Calculated properties

At the hybrid DFT (HSE06) level, defect complex of an oxygen vacancy and an added chlorine atom near the a-HfO2/a-SiO2 heterointerface (a-HfO2 side of interface 1, d = 2.7 Å) (remark: one site in one model) shows an integrated spin density in charge state -2 of 1 μ_B, a shortest bond length of the Cl atom, to Hf, charge state -2 of 2.557 Å, an IAO charge on the chlorine atom (q = -2) of -0.23 e and a highest Hirshfeld atomic spin density, on Hf, q = -2 of 0.36 μ_B.

According to HSE06-D3(BJ)//r2SCAN+rVV10, the reaction GeH3SiH3(g) + H* → GeH3* + SiH4(g) (exchange with a surface group; the molecule's Ge atom gives one of its own H atoms to the leaving group, and takes the surface's) at a surface Si atom on hydrogen-terminated Si(111) surface (lateral cell size 1.15 nm²) (remark: not checked against measurements) has a ΔE‡ relative to the adsorbed reactants of 1.51 eV, an ETS relative to the separated reactants of 1.16 eV, an E(TS) − E(adsorbed products) of 1.82 eV and an overall activation energy (maximum energy increase from any state to any later state, including desorption) of 1.51 eV.

According to HSE06 on r2SCAN geometries, an O atom (bonded to 1 In, 1 Ga and 2 Zn; 2.83 Å from the defect) at an O vacancy (charge 0; the missing O was bonded to 2 Ga and 1 Zn; nearest metals Ga at 1.5 Å, Ga at 1.5 Å, Zn at 2.0 Å, Ga at 2.9 Å and Zn at 3.5 Å) in amorphous phase of In-Ga-Zn-O with 1:3:2 cation stoichiometry (remark: such values missed their lab check; a learned potential made the glass) has a ¹⁷O quadrupolar coupling constant C_Q of 4.17 MHz.

According to r2SCAN+rVV10 with HSE06 band edges, a Na interstitial defect (Na_i) in Ge4SeS3 in P-1 (atomically ordered alloy, each species in equilibrium with its pure elemental phase) (remark: a lower state may be missing; not checked against measurements) has an energy of defect formation with the Fermi level at the gap centre of -0.01 eV and a stable charge state q at midgap EF of 1 e.

At the rev-vdW-DF2 level, the reaction Al(Me-amd)Cl* → AlCl* + Me-amd* on Al/Cu-terminated θ-CuAl2(101) (Me-amd: N,N'-dimethylacetamidinate) (remark: this method puts whole depositions too far uphill) shows a ΔE_rxn (species adsorbed separately) of 0.30 eV.

According to r2SCAN-D4//ωB97X-D3(BJ), the gas-phase dissociative ionization e⁻ + SiI(NMe2)2 → SiI(NMe2) + NMe2⁺ (rearranged) + 2 e⁻ (remark: not checked against measurements) has a thermodynamic energy threshold E_thr at 0 K of 8.03 eV.

At the HISS level, a Hf–vacancy defect pair (HfSi–VN) in beta-silicon nitride (on N bonded to 3 Si at 1.74 Å on average, magnetization 1 μB per cell at charge -2 and 0 μB per cell at charge -3) shows a total mass-weighted distortion ΔQ (-2/-3) of 2.15 amu^½ Å and a maximum atomic displacement between charge states -2 and -3 of 0.34 Å.

According to PBEsol ΔSCF on HSE06 geometries, a Si atom (bonded to 3 O at 1.63 to 1.71 Å; 1.5 Å from the defect's centre; 1.1 Å into the amorphous SiO2 from the SiO2/HfO2 interface nearest the channel's upper face) at an O vacancy (charge 0; 0.6 Å into the amorphous SiO2 from the SiO2/HfO2 interface nearest the channel's upper face) in a stack of Si(110)/SiO2/HfO2 stack (remark: atoms' shifts narrowly missed their lab check; one small model of the interface; the frozen core made Si's shifts 12% too large in test molecules) has a Si 2p binding energy shift with respect to the same atom without the defect of -1.35 eV, an initial-state contribution to the Si 2p core-level shift relative to the same atom without the defect of -0.76 eV and a final-state relaxation contribution to the Si 2p BE shift vs. the same atom with no defect of -0.59 eV.

According to RPBE at r2SCAN's lattice, a Ga–Si defect pair (GaAl–SiAl) in sapphire (alumina) (charge +1, C1 symmetry, atom: the defect's Si, with 6 O as neighbours) has an ωE (stiffest axis, all other atoms clamped) of 533 cm⁻¹.

According to DFT (r2SCAN), Br at the bcc Mo Σ5 (310)[001] symmetric tilt GB (most favorable segregation site, 1 solute per 0.78 nm²) has a distance from the Br solute to the nearest Mo atom of 2.57 Å, a Br solute charge from Bader analysis of -0.70 e and a volume of the Voronoi polyhedron around the Br solute of 17.8 Å^3.

According to PBE0-D3(BJ)/SMD//B3LYP-D4, Mo-N cleavage by aqueous HF2⁻ etchant on surface-oxidized Mo nitride (surface cluster model MoO2(OH)-NHMoO2OH) (3 additional explicit water molecules, 1 M etchant, pathway in which the metal first binds the incoming group) (remark: this method missed its lab check; another path, with a much lower barrier, may be taken instead; the metal has fewer neighbors than in many solids, so may react far more easily than its film; the metal may hold too few waters; ωB97M-V's barriers on metals are below measured ones; forms with a further bridge, which can be much lower, were left out) has an activation free energy at 25 °C (largest rise from the reactants or any earlier minimum) of 25.7 kJ/mol and a log₁₀(k_TST/s⁻¹) per bond (25 °C, [etchant] = 1 M) of 8.3.

According to one-shot HSE06 on r2SCAN+rVV10 orbitals and geometries, a slab model of the monoclinic ZrO2 (001) surface (P21/c, free-standing, 6 cation layers) (2×1 cell, bare, doped with 1 N for O and 1 F for O per 54 Å² cell, dopants in the second cation layer) (remark: not checked against measurements; the k-mesh can miss a band edge) has a vacuum level on the side nearer the dopants minus the valence band edge energy of 8.41 eV, an IP (far surface) of 8.43 eV, a surface electron affinity on the side of the slab closer to the dopants of 3.40 eV, an electron affinity (E_vac − EC), far face of 3.42 eV and a theoretical VBM–CBM gap (counting any surface states) of 5.01 eV.

At the HSE06 (relaxed in HSE06) + transition-state theory with r2SCAN prefactors level, an O vacancy in amorphous Sn-Zn oxide (Sn:Zn = 2:1) (mean over sites) (remark: a learned potential made the glass; not checked against measurements) shows an order of magnitude (log10) of the per-second rate of the vacancy's lowest-barrier move at 100 °C, charge state +2 of 4.2, an order of magnitude (log10) of the per-second rate of the vacancy's lowest-barrier move at 250 °C, charge state +2 of 6.8 and an order of magnitude (log10) of the per-second rate of the vacancy's lowest-barrier move at 400 °C, charge state +2 of 8.3.

At the hybrid DFT (HSE06) level, a Ni substitutional on Ta (NiTa) in ferroelectric lithium tantalate (remark: a further charge may be stable; the carriers may be the host's own; a charge may not be stable; this method missed its lab check) shows a highest thermodynamically stable charge state of 3 e.

According to HSE06 ΔSCF on r2SCAN geometries, an O atom (neighbours Ga at 1.85 Å (which has 4 O), Zn at 1.98 Å (4 O), In at 2.11 Å (6 O); 2.54 Å from the defect) at an O vacancy holding one H (charge +1; as H on metal; the missing O was bonded to 2 Ga and 1 Zn; nearest metals Ga at 1.9 Å, Ga at 1.9 Å, Zn at 2.3 Å, Zn at 3.6 Å and Zn at 3.7 Å) in amorphous phase of In-Ga-Zn-O with 1:4:1 cation stoichiometry (remark: not checked against measurements; a learned potential made the glass; without the cell's charged background, about 0.2 eV higher per unit of positive charge) has an O 1s BE shift vs. mean O BE of the defect-free film of -0.32 eV.

According to LAK on r2SCAN geometries, an In atom (bonded to 6 O; to 5 O without the defect; 3.80 Å from the defect) at interstitial H (charge -1; as a hydroxyl; nearest metals Zn at 2.3 Å, Zn at 2.4 Å, Zn at 2.6 Å, Ga at 2.8 Å and Ga at 3.5 Å) in amorphous phase of In-Ga-Zn-O with 1:2:1 cation stoichiometry (remark: such values missed their lab check, which had only other elements; a learned potential made the glass; metals trap two of the electrons, and in HSE06 such forms are almost never as stable as charge +1; includes a lasting rearrangement of the glass; the sign means little, as η is near 1) has a C_Q (e²qQ/h) of ¹¹⁵In of 190 MHz.